Simulation summary

single La impurity in OSG (SiCOH) with a CH3/Si ratio of 1, charge state +1, averaged over cells / r²SCAN (remark: the glass is a bond-switching model; charge or spin leaves the guest in some cells; a saddle is unconfirmed) / q_Bader(La) at the migration saddle 2.12 e / net spin moment at the migration saddle point 0.1 μ_B / nearest-neighbor distance of La at the transition state of migration 2.22 Å / deformation energy of the glass at the diffusion transition state 9.42 eV
excess La atom in non-crystalline TiN, geometry-optimized from the largest cavities, site average / r²SCAN (remark: a learned potential made the glass) / net Bader charge on La in the relaxed resting position 1.53 e / volume enclosed by the zero-flux surfaces around La at its equilibrium site 19.4 Å3 / La magnetic moment at the energy minimum 0.0 μ_B / dNN of La at its relaxed site 2.36 Å
excess La atom in non-crystalline WN, geometry-optimized from the largest cavities, site average / r²SCAN (remark: a learned potential made the glass) / QTAIM charge of La at the saddle point of the hop with the smallest migration barrier 1.68 e / La Bader volume in the transition state for the lowest-barrier migration hop 18.5 Å3 / m_La at the transition state (TS) of the lowest-barrier hop 0.0 μ_B / first-neighbor distance of La at the saddle of the hop with the lowest activation energy 2.32 Å
WSi₂ (No. 139), lanthanum diffusing by the vacancy mechanism, on the Si sublattice, in a pair with one Si vacancy / r²SCAN / Bader charge of La in the lowest-energy configuration 0.85 e / local magnetic moment on La in the most stable configuration 0.0 μ_B / ground-state relaxation volume 13.6 Å3 / closest La-W contact in the lowest-energy structure 2.47 Å / closest La-Si contact in the lowest-energy structure 2.75 Å
excess La atom in non-crystalline La₂O₃, net charge +3, mean of per-cell minimum-energy sites / r²SCAN (remark: a learned potential made the glass) / QB(La) 2.07 e / N↑ − N↓ 0 μ_B